Relaxed structures from a DFT study of interstitial Ge near the interface of HfO2/SiO2 on Si0.75Ge0.25(001) strained to Si

They can include metastable forms and reference structures, such as a clean host or a free molecule. Learned potentials proposed many of the starting structures, and made any amorphous part.

A periodic cell (Ge23H4Hf33O130Si100, charge -1, net moment 1 μB), relaxed in r2SCAN:
290
Lattice="10.8885 0 0 0 10.8885 0 1.0626 -0.3853 38.1647" pbc="T T T"
O 2.745 2.964 0.019
O 8.169 8.25 0.109
Ge 4.518 5.931 0.188
Si 9.372 9.334 0.19
Si 1.577 1.876 0.336
Si 3.954 9.516 0.325
Si 7.093 7.038 0.407
Si 1.882 7.223 0.389
Si 7.435 1.863 0.49
Si 9.048 3.668 0.484
Si 0.108 8.254 1.532
Ge 2.772 0.205 1.609
Si 8.472 0.156 1.637
Si 5.618 2.77 1.657
Ge 10.898 2.884 1.737
Ge 5.532 8.336 1.664
Ge 8.216 5.492 1.756
Si 2.908 5.827 1.907
Si 4.236 1.465 3.032
Ge 1.476 4.319 3.045
Si 9.714 6.891 3.002
Si 1.419 9.661 2.996
Ge 6.948 9.777 3.008
Si 6.798 4.207 3.129
Si 9.698 1.442 3.17
Si 4.24 7.093 3.263
Ge 2.866 2.857 4.404
Si 8.263 2.859 4.433
Ge 8.314 8.284 4.372
Si 0.171 0.102 4.489
Si 5.559 0.167 4.461
Si 0.124 5.626 4.476
Si 5.558 5.625 4.525
Si 2.826 8.445 4.493
Si 1.516 1.494 5.842
Si 6.922 1.514 5.796
Si 4.191 4.245 5.813
Si 9.65 4.227 5.815
Si 1.497 6.991 5.785
Si 9.665 9.644 5.791
Si 6.961 6.953 5.854
Si 4.216 9.73 5.884
Ge 8.291 0.128 7.166
Si 2.894 0.212 7.248
Ge 5.548 2.861 7.178
Si 11.022 2.861 7.188
Ge 2.837 5.614 7.191
Si 8.334 5.605 7.208
Si 5.583 8.313 7.213
Ge 10.996 8.277 7.198
Si 4.236 1.526 8.642
Si 9.675 1.486 8.557
Si 1.478 4.23 8.574
Ge 6.934 4.25 8.583
Si 4.25 6.933 8.587
Si 9.657 6.926 8.631
Ge 1.503 9.687 8.58
Si 6.945 9.657 8.592
Si 10.972 0.119 9.948
Si 2.884 2.933 9.944
Si 5.628 0.147 9.966
Ge 8.295 2.814 9.978
Si 5.566 5.587 9.989
Si 11.032 5.567 9.976
Ge 2.896 8.289 9.991
Si 8.297 8.306 9.976
Si 1.498 1.511 11.159
Si 9.647 4.221 11.31
Si 6.928 6.946 11.322
Si 4.316 9.668 11.318
Si 6.945 1.451 11.429
Si 4.248 4.232 11.403
Si 1.5 6.914 11.362
Si 9.634 9.656 11.389
Ge 2.899 0.212 12.53
Ge 11.002 2.766 12.575
Si 2.913 5.64 12.745
Ge 8.279 5.58 12.716
Si 11.034 8.286 12.713
Si 8.277 0.081 12.837
Si 5.6 2.833 12.792
Ge 5.627 8.297 12.788
Ge 1.512 4.164 13.928
Si 1.598 9.691 13.9
Si 4.236 1.417 14.101
Si 9.726 1.412 14.094
Si 9.691 6.941 14.109
Si 6.941 4.194 14.179
Si 4.191 6.994 14.221
Ge 6.984 9.622 14.396
Si 0.5 0.26 15.332
Si 2.593 2.579 15.256
Si 8.665 3.059 15.339
Si 10.864 5.303 15.267
Si 3.21 8.846 15.368
Si 4.995 10.507 15.438
Si 5.798 5.83 15.476
Si 8.2 7.914 15.658
O 1.518 1.461 15.792
O 9.761 4.194 15.843
O 7.002 6.841 15.928
H 0.741 5.917 16.373
O 3.057 3.363 16.603
O 8.118 2.267 16.665
O 11.139 10.312 16.735
H 5.211 0.06 16.848
O 2.409 8.681 16.827
O 5.11 5.429 16.903
O 8.857 8.117 17.161
Si 1.226 9.406 17.686
Si 2.575 3.42 18.142
O 6.424 3.539 18.139
Si 7.831 2.735 18.183
O 1.042 3.995 18.237
O 10.01 5.94 18.195
Si 5.288 4.678 18.309
Si 9.752 7.529 18.384
O 11.174 8.301 18.407
O 9.199 3.492 18.671
O 2.687 1.94 18.762
O 3.793 4.271 18.829
Si 10.48 4.509 18.818
O 1.95 10.294 18.831
O 7.478 1.476 19.111
O 5.939 5.607 19.472
Si 2.073 0.777 19.68
O 8.969 7.743 19.819
O 0.574 1.296 20.056
O 6.692 10.042 20.132
Si 7.553 0.521 20.398
O 10.729 4.731 20.391
O 9.149 0.228 20.594
O 2.945 0.554 21.018
Si 6.405 5.17 20.966
Si 10.405 1.01 21.216
O 7.847 4.501 21.22
Si 9.194 7.967 21.41
Hf 6.024 8.765 21.458
O 5.307 4.124 21.584
O 6.415 6.632 21.692
O 7.093 1.183 21.791
O 3.271 5.713 21.815
O 10.379 8.914 21.758
Hf 9.726 4.43 21.995
O 4.181 8.181 22.049
O 10.042 2.385 22.07
O 9.324 6.549 22.249
O 7.864 8.556 22.246
O 2.875 3.097 22.317
Si 3.911 4.322 22.341
O 1.577 7.656 22.294
O 11.069 0.243 22.481
Si 3.036 7.138 22.525
O 5.406 10.237 22.718
Hf 3.176 0.981 22.932
O 11.317 4.77 23.299
Hf 0.718 9.187 23.28
O 2.61 9.907 23.432
Hf 7.597 6.592 23.515
Hf 6.606 0.798 23.678
O 4.927 1.907 23.729
O 1.62 1.757 23.882
O 3.864 4.552 23.999
O 6.495 4.95 23.97
Hf 10.462 1.487 24.115
O 8.884 4.812 24.107
O 8.436 1.922 24.158
O 3.366 7.154 24.2
O 5.9 7.555 24.228
Hf 1.871 3.773 24.32
Hf 4.465 9.142 24.277
O 11.494 7.768 24.809
Hf 10.458 5.975 24.894
O 10.664 10.536 24.867
O 8.766 7.395 24.957
O 6.271 10.081 25.018
Hf 5.066 5.854 25.149
O 3.764 0.259 25.201
Hf 7.526 3.546 25.165
O 11.031 3.018 25.405
O 1.413 5.419 25.62
O 6.607 1.604 25.687
Hf 4.569 2.126 25.861
O 2.749 2.945 26.039
O 5.612 3.936 26.077
Hf 2.196 7.248 26.159
O 3.758 8.706 26.182
O 6.743 6.182 26.477
O 3.795 5.952 26.669
O 8.649 9.686 26.672
O 9.819 5.913 26.765
Hf 10.567 10.347 26.922
Hf 6.864 10.555 26.888
O 1.497 0.7 26.968
Hf 8.336 7.503 26.953
O 1.319 9.04 27.012
O 8.028 3.681 27.052
Hf 3.056 10.396 27.066
O 9.962 1.376 27.156
Hf 0.982 2.643 27.305
O 4.727 0.813 27.49
O 6.535 8.734 27.697
Hf 6.548 4.834 28.058
O 2.003 6.842 28.222
O 10.001 7.846 28.191
O 7.312 1.043 28.313
O 10.425 3.829 28.336
Hf 8.915 2.412 28.514
O 2.276 3.738 28.455
O 4.94 3.597 28.612
Hf 3.42 5.41 28.672
O 8.05 6.093 28.715
Hf 9.984 5.757 28.92
O 5.271 6.315 29.008
O 2.809 9.657 29.02
O 10.666 10.24 28.99
Hf 0.868 8.41 29.122
Hf 5.636 1.785 29.314
O 0.969 1.791 29.449
O 7.347 3.375 29.545
Hf 5.825 8.257 29.546
O 5.457 10.401 29.791
O 3.759 1.424 30.017
Hf 2.393 2.895 30.326
O 11.129 6.816 30.251
O 9.331 1.779 30.397
O 2.935 5.028 30.548
O 7.451 8.165 30.511
Hf 10.949 0.388 30.689
Hf 3.663 10.28 30.677
O 9.588 4.562 30.869
O 4.46 8.39 31.038
O 0.949 9.236 31.013
O 5.921 2.311 31.33
Hf 7.989 3.09 31.556
O 1.946 0.728 31.711
O 1.103 3.564 31.806
Si 10.625 4.392 32.09
Si 7.773 8.263 32.094
O 3.558 3.259 32.171
O 7.092 4.76 32.22
O 9.945 -0.077 32.343
O 9.227 7.669 32.321
Hf 11.223 7.757 32.299
O 2.449 7.072 32.423
Si 4.857 2.404 32.557
O 7.531 9.784 32.563
Hf 2.574 5.053 32.672
O 7.893 1.526 32.756
O 11.292 5.689 32.773
O 6.537 7.431 32.848
O 3.172 9.673 32.829
O 4.238 0.922 32.883
Si 8.523 0.083 33.081
Si 2.71 0.308 33.108
O 4.759 5.801 33.112
Hf 4.103 7.829 33.118
O 9.779 3.456 33.156
Si 6.416 5.79 33.234
O 5.509 3.046 33.886
O 11.224 8.695 34.039
O 1.886 0.612 34.425
O 2.491 5.128 34.639
O 7.244 5.733 34.633
O 8.57 -0.076 34.709
Si 9.996 3.315 34.833
O 3.479 7.527 34.972
O 11.534 2.758 35.148
O 6.262 1.053 35.267
O 3.558 2.241 35.347
Si 5.211 2.319 35.325
O 8.777 2.407 35.348
O 9.698 4.822 35.318
O 9.305 7.408 35.283
Si 1.971 1.807 35.54
Si 10.771 8.124 35.484
Si 7.877 1.06 35.638
Si 8.575 5.989 35.561
Si 2.466 6.411 35.645
O 11.842 6.962 35.81
O 5.762 3.108 36.584
O 10.781 9.185 36.739
O 1.863 1.233 37.04
O 8.056 5.958 37.074
O 8.028 0.798 37.211
O 2.795 5.952 37.167
H 10.594 3.713 37.319
H 5.649 9.683 37.26
O 3.777 8.158 38.031
Si 5.276 3.32 38.159

A periodic cell (Ge23H4Hf33O130Si100, charge -1, net moment 1 μB), relaxed in r2SCAN:
290
Lattice="10.8885 0 0 0 10.8885 0 1.0626 -0.3853 38.1647" pbc="T T T"
O 2.909 2.86 0.058
Si 4.184 3.986 0.15
O 8.266 8.062 0.114
Si 9.428 9.211 0.214
Si 1.675 1.855 0.334
Si 2.072 7.081 0.339
Si 4.145 9.43 0.401
Si 7.484 1.876 0.549
Si 9.085 3.695 0.556
Si 7.23 7.059 0.908
Si 0.276 8.16 1.525
Ge 2.86 0.129 1.591
Si 8.527 0.079 1.631
Si 5.636 2.795 1.678
Si 3.127 5.502 1.672
Ge 0.095 2.837 1.752
Ge 5.603 8.349 1.917
Ge 8.446 5.44 2.05
Si 4.335 1.394 3.039
Ge 1.591 4.255 3.044
Si 1.544 9.568 2.999
Si 9.959 6.862 3.138
Ge 7.099 9.755 3.141
Si 9.81 1.336 3.157
Si 6.912 4.084 3.224
Si 4.329 6.824 3.198
Ge 2.957 2.776 4.415
Si 2.92 8.235 4.432
Ge 8.462 8.216 4.447
Si 0.28 0.005 4.496
Si 5.647 0.119 4.516
Si 8.383 2.724 4.468
Si 0.305 5.528 4.563
Si 5.67 5.501 4.588
Si 1.613 1.404 5.85
Si 9.764 4.122 5.833
Si 4.314 9.571 5.838
Si 7.024 1.431 5.86
Si 4.282 4.138 5.858
Si 1.629 6.896 5.869
Si 7.073 6.862 5.882
Si 9.791 9.581 5.852
Ge 8.395 0.043 7.218
Si 2.99 0.077 7.218
Si 0.237 2.762 7.216
Ge 5.647 2.777 7.227
Si 8.439 5.502 7.226
Ge 0.216 8.193 7.245
Si 5.688 8.218 7.231
Ge 2.962 5.517 7.255
Si 4.322 1.405 8.637
Si 9.773 1.408 8.599
Si 1.572 4.136 8.605
Ge 7.03 4.172 8.618
Si 4.365 6.849 8.63
Ge 1.605 9.607 8.612
Si 7.039 9.565 8.62
Si 9.75 6.834 8.652
Si 11.068 0.034 9.98
Si 5.715 0.058 9.984
Ge 8.384 2.734 10.009
Si 2.976 2.822 9.954
Si 5.67 5.504 10.032
Si 11.121 5.478 10
Ge 2.993 8.206 10.018
Si 8.387 8.212 10
Si 1.585 1.428 11.193
Si 9.729 4.145 11.338
Si 4.401 9.594 11.343
Si 7.024 1.37 11.448
Si 4.333 4.136 11.417
Si 1.585 6.832 11.379
Si 7.019 6.867 11.359
Si 9.719 9.57 11.409
Ge 2.986 0.134 12.564
Ge 11.08 2.688 12.595
Ge 8.366 5.504 12.748
Si 11.117 8.201 12.735
Si 5.681 2.749 12.817
Si 2.994 5.554 12.755
Ge 5.704 8.224 12.806
Si 8.353 -0.001 12.851
Ge 1.581 4.094 13.941
Si 1.67 9.616 13.92
Si 4.311 1.348 14.139
Si 9.79 1.342 14.108
Si 9.768 6.87 14.139
Si 7.008 4.127 14.199
Si 4.255 6.931 14.228
Ge 7.048 9.552 14.409
Si 0.559 0.189 15.34
Si 2.651 2.511 15.274
Si 10.939 5.23 15.293
Si 8.73 2.992 15.354
Si 3.272 8.778 15.4
Si 5.853 5.771 15.481
Si 5.065 10.432 15.468
Si 8.256 7.85 15.664
O 1.582 1.384 15.801
O 9.836 4.115 15.859
O 7.068 6.765 15.944
H 0.822 5.833 16.4
O 3.075 3.314 16.622
O 8.164 2.21 16.677
O 11.186 10.241 16.737
H 5.296 -0.028 16.879
O 5.116 5.398 16.892
O 2.468 8.63 16.861
O 8.9 8.094 17.161
Si 1.268 9.35 17.706
O 6.448 3.526 18.099
Si 7.843 2.707 18.179
Si 2.585 3.381 18.157
O 10.02 5.902 18.181
O 1.054 3.962 18.261
Si 5.298 4.646 18.298
Si 9.779 7.492 18.388
O 11.213 8.242 18.419
O 9.206 3.459 18.684
O 2.683 1.903 18.778
O 3.81 4.231 18.831
Si 10.486 4.48 18.827
O 1.961 10.256 18.853
O 7.451 1.461 19.106
O 5.939 5.58 19.458
Si 2.057 0.746 19.697
O 8.978 7.718 19.808
O 11.439 1.263 20.053
O 6.66 10.035 20.125
Si 7.522 0.513 20.397
O 10.713 4.728 20.397
O 9.116 0.228 20.599
O 2.915 0.542 21.043
Si 6.367 5.166 20.967
Si 10.375 1.01 21.216
O 7.808 4.502 21.235
Si 9.167 7.967 21.4
Hf 5.978 8.77 21.455
O 5.259 4.129 21.582
O 6.365 6.635 21.677
O 7.051 1.186 21.779
O 3.224 5.721 21.807
O 10.336 8.931 21.752
Hf 9.691 4.434 21.994
O 4.128 8.191 22.028
O 10.011 2.391 22.06
O 9.294 6.555 22.247
O 7.827 8.551 22.223
O 2.822 3.108 22.314
Si 3.861 4.33 22.337
O 1.524 7.665 22.289
O 11.03 0.254 22.492
Si 2.986 7.149 22.513
O 5.362 10.247 22.705
Hf 3.12 0.999 22.953
O 11.271 4.793 23.296
Hf 0.669 9.198 23.279
O 2.559 9.913 23.433
Hf 7.554 6.605 23.498
Hf 6.552 0.819 23.665
O 4.879 1.932 23.715
O 1.56 1.783 23.89
O 3.814 4.565 23.994
O 6.443 4.971 23.959
Hf 10.407 1.499 24.124
O 8.383 1.941 24.144
O 8.834 4.828 24.1
O 3.32 7.169 24.186
O 5.853 7.579 24.202
Hf 1.818 3.798 24.32
Hf 4.412 9.156 24.261
O 11.438 7.783 24.803
Hf 10.404 5.992 24.89
O 8.711 7.415 24.945
O 10.605 10.548 24.871
O 6.201 10.11 25.003
Hf 5.014 5.882 25.134
O 3.691 0.304 25.176
Hf 7.47 3.567 25.151
O 10.97 3.053 25.399
O 1.357 5.443 25.619
O 6.55 1.631 25.675
Hf 4.513 2.165 25.849
O 2.69 2.973 26.041
O 5.557 3.968 26.07
Hf 2.135 7.28 26.154
O 3.687 8.744 26.162
O 6.684 6.215 26.464
O 3.737 5.99 26.649
O 8.57 9.71 26.662
O 9.762 5.946 26.761
Hf 8.27 7.535 26.937
Hf 10.487 10.366 26.928
Hf 6.788 10.588 26.873
O 1.419 0.738 26.971
O 7.973 3.719 27.032
O 1.249 9.079 26.997
Hf 2.981 10.438 27.039
O 9.885 1.403 27.116
Hf 0.911 2.679 27.298
O 4.656 0.849 27.467
O 6.431 8.766 27.655
Hf 6.481 4.87 28.053
O 1.938 6.883 28.21
O 9.946 7.898 28.161
O 7.239 1.059 28.304
O 10.349 3.86 28.338
O 2.197 3.773 28.447
Hf 8.842 2.43 28.478
O 4.861 3.643 28.597
Hf 3.365 5.441 28.646
O 7.994 6.131 28.706
Hf 9.927 5.801 28.903
O 5.212 6.361 28.981
O 2.713 9.707 28.993
O 10.582 10.295 29.002
Hf 11.69 8.465 29.116
Hf 5.558 1.814 29.308
O 0.878 1.831 29.47
O 7.263 3.376 29.481
Hf 5.746 8.318 29.51
O 5.361 10.453 29.763
O 3.669 1.464 29.988
O 11.057 6.878 30.242
Hf 2.319 2.938 30.32
O 9.227 1.833 30.384
O 7.426 8.348 30.401
O 2.864 5.083 30.514
Hf 3.559 10.332 30.649
Hf 10.861 0.446 30.721
O 9.506 4.621 30.879
O 4.345 8.438 30.969
O 0.877 9.316 31.016
O 5.831 2.333 31.321
Hf 7.895 3.18 31.48
O 1.884 0.805 31.732
O 6.795 4.863 31.725
O 1.036 3.645 31.789
Si 7.708 8.438 31.993
O 3.498 3.324 32.142
Si 10.553 4.455 32.097
Hf 11.153 7.825 32.292
O 9.159 7.856 32.267
O 9.848 0.081 32.415
O 2.376 7.149 32.39
O 7.434 9.94 32.502
Si 4.801 2.495 32.581
Hf 2.511 5.126 32.611
O 6.437 7.565 32.655
O 7.784 1.692 32.774
O 11.208 5.767 32.762
O 3.143 9.76 32.8
O 4.192 1.023 32.948
Si 6.377 5.885 32.871
O 4.72 5.9 33.007
Si 8.388 0.24 33.097
Si 2.676 0.392 33.121
Hf 4.046 7.899 33.064
O 9.737 3.518 33.172
O 5.432 3.213 33.889
O 7.609 5.72 33.908
O 11.198 8.702 34.062
O 1.858 0.657 34.453
O 2.474 5.171 34.572
O 8.274 0.073 34.722
Si 9.977 3.388 34.843
O 3.447 7.582 34.927
O 11.484 2.794 35.185
O 3.443 2.422 35.319
O 9.719 4.895 35.338
Si 8.5 5.997 35.252
O 9.276 7.42 35.285
O 8.748 2.52 35.388
Si 5.058 2.721 35.424
Si 10.755 8.093 35.495
O 6.166 1.52 35.623
Si 1.928 1.865 35.56
Si 2.475 6.433 35.594
Si 7.784 1.249 35.73
O 11.849 6.953 35.83
O 7.364 5.857 36.345
O 5.271 3.776 36.601
O 10.772 9.131 36.773
O 1.906 1.259 37.057
O 2.893 5.93 37.079
O 8.106 0.854 37.25
H 10.646 3.774 37.406
H 5.916 9.587 37.377
Ge 7.305 4.94 37.911
O 4.133 7.918 38.059

A periodic cell (Ge23H4Hf33O130Si100), relaxed in r2SCAN:
290
Lattice="10.8885 0 0 0 10.8885 0 1.0626 -0.3853 38.1647" pbc="T T T"
O 3.007 3.01 0.058
O 8.31 8.162 0.107
Si 9.491 9.289 0.223
Si 1.769 1.96 0.309
Si 2.007 7.048 0.347
Si 4.07 9.418 0.327
Si 7.185 7.048 0.423
Si 7.455 1.829 0.53
Si 9.119 3.566 0.516
Si 4.149 4.004 0.791
Ge 2.852 0.146 1.546
Si 0.241 8.146 1.537
Si 8.508 0.073 1.652
Ge 0.115 2.804 1.746
Ge 8.275 5.404 1.735
Ge 5.579 8.22 1.692
Si 5.691 2.67 1.911
Si 2.962 5.6 1.913
Si 9.781 6.803 2.998
Si 1.525 9.58 2.976
Ge 7.032 9.639 3.025
Si 4.272 1.302 3.116
Ge 1.476 4.226 3.149
Si 9.799 1.33 3.164
Si 6.952 4.126 3.239
Si 4.341 6.895 3.236
Ge 2.911 2.748 4.448
Ge 8.396 8.173 4.4
Si 2.903 8.285 4.444
Si 0.255 -0.013 4.494
Si 5.617 -0.004 4.496
Si 8.395 2.739 4.479
Si 0.129 5.536 4.537
Si 5.652 5.506 4.591
Si 6.992 1.391 5.793
Si 4.254 4.129 5.844
Si 1.55 6.893 5.795
Si 9.743 9.546 5.808
Si 1.569 1.378 5.875
Si 9.715 4.112 5.887
Si 7.04 6.855 5.898
Si 4.277 9.555 5.893
Ge 8.359 0.023 7.181
Si 2.954 0.071 7.246
Si 0.206 2.748 7.236
Ge 5.618 2.738 7.189
Ge 2.892 5.512 7.203
Ge 11.062 8.179 7.22
Si 8.387 5.491 7.254
Si 5.652 8.195 7.255
Si 4.294 1.402 8.64
Si 9.728 1.384 8.586
Si 1.544 4.13 8.601
Ge 6.979 4.137 8.609
Si 4.303 6.823 8.612
Ge 1.558 9.585 8.605
Si 7.01 9.56 8.613
Si 9.721 6.825 8.65
Si 5.687 0.05 9.979
Si 11.027 0.018 9.97
Ge 8.346 2.714 10.002
Si 2.95 2.821 9.953
Si 5.613 5.476 10.012
Si 11.09 5.468 9.996
Ge 2.952 8.19 10.01
Si 8.357 8.206 9.993
Si 1.551 1.416 11.174
Si 9.695 4.13 11.325
Si 6.977 6.848 11.331
Si 4.368 9.579 11.329
Si 6.992 1.357 11.448
Si 4.299 4.124 11.422
Si 1.552 6.82 11.377
Si 9.686 9.559 11.407
Ge 2.955 0.122 12.548
Ge 11.049 2.675 12.582
Ge 8.327 5.49 12.73
Si 11.087 8.193 12.729
Si 8.325 -0.011 12.847
Si 5.652 2.739 12.814
Si 2.963 5.546 12.753
Ge 5.674 8.208 12.789
Ge 1.55 4.081 13.928
Si 1.642 9.609 13.911
Si 4.28 1.335 14.124
Si 9.765 1.331 14.101
Si 9.734 6.858 14.119
Si 6.98 4.116 14.195
Si 4.229 6.922 14.219
Ge 7.021 9.537 14.396
Si 0.537 0.183 15.335
Si 2.628 2.506 15.265
Si 8.706 2.982 15.348
Si 10.911 5.223 15.276
Si 3.248 8.771 15.387
Si 5.829 5.765 15.476
Si 5.04 10.422 15.452
Si 8.236 7.841 15.656
O 1.558 1.381 15.788
O 9.81 4.11 15.842
O 7.048 6.757 15.927
H 0.797 5.836 16.375
O 3.064 3.316 16.601
O 8.154 2.197 16.672
O 11.169 10.236 16.73
O 2.45 8.626 16.847
H 5.276 -0.036 16.861
O 5.093 5.404 16.886
O 8.887 8.085 17.147
Si 1.255 9.347 17.699
Si 2.58 3.38 18.141
O 6.45 3.541 18.071
Si 7.838 2.711 18.173
O 1.05 3.963 18.24
O 10.01 5.899 18.165
Si 5.293 4.65 18.291
Si 9.769 7.488 18.378
O 11.203 8.238 18.407
O 2.68 1.896 18.748
O 9.207 3.457 18.67
O 3.807 4.223 18.82
Si 10.485 4.48 18.814
O 1.954 10.254 18.842
O 7.433 1.478 19.11
O 5.937 5.583 19.449
Si 2.057 0.748 19.68
O 8.976 7.722 19.8
O 11.444 1.271 20.038
O 6.661 10.045 20.125
Si 7.523 0.522 20.395
O 10.72 4.733 20.381
O 9.12 0.24 20.581
O 2.921 0.551 21.024
Si 6.38 5.178 20.957
Si 10.378 1.019 21.201
O 7.821 4.514 21.22
Si 9.179 7.978 21.39
Hf 5.987 8.778 21.456
O 5.275 4.139 21.575
O 6.38 6.647 21.665
O 10.353 8.939 21.737
O 7.065 1.191 21.783
O 3.238 5.736 21.803
O 10.019 2.402 22.046
Hf 9.702 4.448 21.981
O 4.134 8.207 22.02
O 9.308 6.566 22.237
O 7.841 8.563 22.218
O 2.838 3.121 22.301
Si 3.877 4.343 22.326
O 1.533 7.672 22.294
O 11.034 0.264 22.479
Si 2.998 7.162 22.51
O 5.373 10.258 22.712
Hf 3.134 1.008 22.931
O 11.284 4.805 23.284
Hf 0.681 9.213 23.271
O 2.571 9.929 23.426
Hf 7.571 6.623 23.49
Hf 6.568 0.824 23.667
O 4.891 1.937 23.707
O 1.579 1.794 23.874
O 6.459 4.989 23.949
O 3.831 4.575 23.985
Hf 10.424 1.515 24.102
O 8.399 1.953 24.139
O 8.851 4.845 24.094
O 3.335 7.185 24.186
O 5.865 7.597 24.185
Hf 1.833 3.811 24.303
Hf 4.422 9.172 24.265
O 11.457 7.808 24.807
Hf 10.424 6.013 24.875
O 8.732 7.437 24.931
O 10.632 10.574 24.87
O 6.218 10.119 25.018
Hf 7.489 3.582 25.136
Hf 5.027 5.899 25.119
O 3.706 0.309 25.184
O 10.988 3.063 25.387
O 1.376 5.459 25.606
O 6.565 1.647 25.668
Hf 4.526 2.18 25.825
O 2.705 2.99 26.028
O 5.577 3.987 26.056
Hf 2.15 7.294 26.155
O 3.709 8.753 26.172
O 6.7 6.25 26.447
O 3.757 6.006 26.649
O 8.605 9.742 26.652
O 9.79 5.975 26.751
Hf 8.299 7.562 26.924
Hf 10.521 10.4 26.926
Hf 6.821 10.606 26.876
O 1.451 0.757 26.981
O 7.994 3.74 27.019
O 1.277 9.1 27.012
Hf 3.01 10.449 27.05
O 9.919 1.434 27.14
Hf 0.929 2.699 27.278
O 4.679 0.872 27.46
O 6.499 8.785 27.687
Hf 6.509 4.902 28.018
O 1.941 6.886 28.214
O 9.97 7.918 28.167
O 7.267 1.11 28.29
O 10.38 3.894 28.328
O 2.222 3.782 28.442
Hf 8.872 2.477 28.489
O 4.889 3.67 28.57
Hf 3.38 5.454 28.636
O 8.017 6.16 28.682
Hf 9.95 5.832 28.895
O 5.225 6.378 28.988
O 2.755 9.712 29.022
O 10.604 10.311 29.004
Hf 0.822 8.488 29.124
Hf 5.574 1.85 29.245
O 0.885 1.847 29.471
O 7.308 3.471 29.493
Hf 5.783 8.311 29.527
O 5.403 10.457 29.747
O 3.701 1.486 29.983
Hf 2.324 2.945 30.306
O 11.064 6.907 30.262
O 9.248 1.854 30.392
O 2.892 5.096 30.517
O 7.413 8.213 30.495
Hf 10.868 0.463 30.719
Hf 3.627 10.354 30.662
O 9.545 4.635 30.875
O 4.432 8.473 31.043
O 0.871 9.33 31.028
O 5.878 2.384 31.232
Hf 7.918 3.212 31.494
O 1.89 0.814 31.723
O 1.058 3.663 31.795
O 3.499 3.308 32.129
Si 10.583 4.487 32.096
O 7.073 4.919 32.142
Si 7.72 8.403 32.07
Hf 11.171 7.842 32.296
O 9.872 0.085 32.434
O 2.412 7.16 32.4
O 9.176 7.838 32.37
Si 4.816 2.459 32.456
O 7.457 9.945 32.453
Hf 2.537 5.136 32.604
O 4.235 0.973 32.811
O 7.816 1.704 32.76
O 11.248 5.79 32.77
O 6.494 7.577 32.857
O 3.114 9.756 32.85
Si 8.396 0.241 33.076
Si 2.694 0.409 33.096
O 4.745 5.902 33.077
Hf 4.059 7.919 33.101
O 9.774 3.598 33.216
Si 6.397 5.921 33.178
O 5.539 3.147 33.7
O 11.247 8.708 34.089
O 1.972 0.803 34.449
O 2.475 5.186 34.572
O 7.29 5.86 34.553
O 8.208 0.047 34.698
Si 10.045 3.431 34.861
O 3.478 7.577 34.981
O 11.597 2.946 35.177
O 3.575 2.592 35.304
Si 5.188 2.884 35.264
O 8.948 2.394 35.373
O 9.332 7.475 35.412
Si 2.056 2.033 35.524
O 9.645 4.89 35.452
Si 10.836 8.14 35.534
Si 8.541 6.085 35.557
Si 2.506 6.418 35.619
Si 7.84 1.25 35.718
O 6.246 1.679 35.663
O 1 6.972 35.898
O 5.569 4.195 36.077
O 10.87 9.207 36.792
O 2.041 1.421 37.023
O 2.896 5.855 37.105
O 7.8 6.084 37.063
O 8.099 0.783 37.24
H 10.641 3.591 37.341
Ge 6.931 4.005 37.317
H 5.79 9.556 37.266
O 4.025 7.911 38.058
